Calculations on CaNiBN (P4/nmm) (start: r²SCAN) with G0W0@r2SCAN yield a lifetime of electrons at 2 eV by G0W0 of 4.8 fs, an inelastic mean free path of electrons at 2 eV by G0W0 of 2.9 nm, a lifetime of holes at 2 eV by G0W0 of 8.0 fs, an inelastic mean free path of holes at 2 eV by G0W0 of 1.3 nm and an inelastic mean free path of electrons at 5 eV by G0W0 of 1.1 nm.